## WGeO4 in Pnna, -1% biaxial strain in the (001) plane
r²SCAN results
volume per atom: 13.0 A^3/atom

## Co3Pd2Pt3 in P3m1
SCAN+rVV10 results
net magnetization: 0.96 μB/atom

## Ta3W in Immm, +5.4% shear strain between [100] and [010]
MGGAC results
density of states N(E) averaged over approximately EF ± 0.2 eV: 0.868 states/eV per atom
Fermi-surface average of vF: 4.998 10⁵ m/s

## zircon-type YbAsO4, under uniaxial strain of -1.5% in the [001] direction
MS2 results
electron effective mass m*: 0.41 m_0

## PbSiCSn in Pmm2
mBEEF results
optical reflectance for 589 nm light: 57.41 %
n at 589 nm: 3.362
extinction coefficient at 589 nm: 3.542
n at 193 nm: 1.148
extinction coefficient at 193 nm: 1.858

## Zr2Si in I4/mcm, under uniaxial strain of -1.2% in the [110] direction
vdW-DF-C09 results
density of states N(E) averaged over approximately EF ± 0.2 eV: 0.554 states/eV per atom

## MgPbZn2Te4 in Amm2
r²SCAN results
volume per atom: 34.3 A^3/atom

## FrMnAs in P4/nmm
SCAN0 results
calculated lowest direct band-gap energy E_dir: 0.980 eV
max. atomic spin moment ms: 4.277 μ_B